First-principles data

Crystal & Case & Theory & Remark & Most negative segregation energy among the sites, from the most stable site in bulk Mo (negative = attractive) [eV] \\
\hline
Zn at the Σ11(113)[1-10] STGB in bcc Mo & areal solute density 1.01 atoms/nm² & PBEsol & the same calculation in r2SCAN missed its lab check & -0.58 \\